Simulation summary

Crystal	Symmetry	Functional	DOS at the Fermi level [per eV per atom]
Nb6PdRu	I4/mmm	DFT (r2SCAN)	0.86